{"compound": "hexagonal HfPd3", "space_group": "P6_3/mmc", "system": "neutral Pd-site vacancy (V_Pd), Pd-rich", "method": "r²SCAN", "formation energy [eV]": 2.2}